DFT (r2SCAN) gives a Co dopant on a B site in c-BN (x_Co = 12.5%) an a-axis lattice constant of 3.723 angstrom, a ⟨dNN⟩ (dopant site, 4-fold coordination) of 1.765 angstrom and a lattice volume change on a per-atom basis of 9.680 %.

DFT (PBEsol) gives the (010) surface of Ba2SrIn2As4 in C2/m, no. 12 (4.3 Å slab) a valence band maximum below the vacuum level of 2.83 eV.

PET-OMat-S (machine-learned potential) gives Sr3Au6Zn3AlGa2 in F222 an isotropic aggregate VS of 1.197 km s⁻¹ and an elastic Debye temperature θD of 143.6 K.

DFT (PBEsol) predicts that CaRuP in P4/nmm, no. 129 has a ΔEf of -0.88 eV atom⁻¹.